Simulation summary

Formula  System  Functional  Remark  Result
inward diffusion of H at the Ru(0001) surface  the most weakly bound atom of an adsorbed layer of 10.5 H atoms/nm² (6 per cell), with the others left on the surface, from its most stable site on the surface to that up to 2.15 Å deep  BEEF-vdW on rescaled rev-vdW-DF2 geometries  not checked against measurements; metastable, as a structure with another adatom moved lies lower; the saddle leads to a state with another adatom moved  effective barrier for the overall process, ZPE not included 0.87 eV
inward migration of hydrogen at the Al/Rh-terminated (110) surface of RhAl  1.3 × 10¹⁴ H atoms/cm², migration from the most favorable site no deeper than 2.15 Å to the most favorable one 2.15–4.3 Å deep  BEEF-vdW on rescaled rev-vdW-DF2 geometries  not checked against measurements  effective barrier for the overall process, ZPE not included 0.56 eV
hydroxylated monoclinic ZrO2(001), with 7.5 bridging OH per nm²  reaction O-H* + ZrCp(NMe2)3 → O-Zr(C5H5)(NMe2)2* + HNMe2 (first ligand exchange), 1.07 nm² cell  HSE06-D3(BJ)//r²SCAN+rVV10  r2SCAN+rVV10 missed its lab check on barriers; includes a rearrangement after desorption  overall barrier height, largest energy difference between any state and a later, higher one, counting desorption 0.14 eV
clean α-Al2O3(0001) surface  etch step *Al + *OH + HF(g) → *Al-F + H2O(g) (HF turning OH into H2O; once the site has reacted with 1 HF), surface unit cell of 1.37 nm²  rev-vdW-DF2//r²SCAN+rVV10  not checked against measurements; a barrierless path may exist; a better way to the gas may need less; a higher saddle may lie on the way; a lower path may exist; a surface atom is also pulled from its site; the saddle covers only a later part of the step  maximum energy climb along the path through desorption, from any state to a later one 2.19 eV
(110) NiAl with 4.3 Cl nm⁻² on its terrace  etch step *NiCl + *Cl → NiCl2(g) (the Ni is an adatom, and takes Cl from the terrace), surface unit cell of 0.92 nm²  rev-vdW-DF2//r²SCAN+rVV10  not checked against measurements; its electronic state is in doubt; the open-shell product is less sure  maximum energy climb along the path through desorption, from any state to a later one 3.00 eV
O out-diffusion at Al-terminated Al3Ti(110)  10.0 O/nm² adlayer (7 per cell), initial state: weakest-bound atom at its most stable site up to 2.15 Å deep, final state: at its most stable surface site, others adsorbed throughout  BEEF-vdW on rescaled rev-vdW-DF2 geometries  not checked against measurements; the layer reconstructs the surface, and other reconstructions may be lower; metastable, as a structure with another adatom moved lies lower  effective barrier for the overall process, ZPE not included 0.64 eV
inward diffusion of C at the Si-terminated Mo3Si(110) surface  1.5 C atoms/nm², from its most stable site on the surface to that up to 2.15 Å deep  RPBE on rescaled rev-vdW-DF2 geometries  not checked against measurements  effective barrier for the overall process, ZPE not included 0.70 eV
I-covered Mo(110) (3.6 I atoms per nm² on the terrace)  etch step *MoI + *I → MoI2(g) (the Mo is an adatom, and takes I from the terrace), surface unit cell of 1.12 nm²  r²SCAN+rVV10  not checked against measurements; other bonds change too; the open-shell product is less sure  maximum energy climb along the path through desorption, from any state to a later one 6.18 eV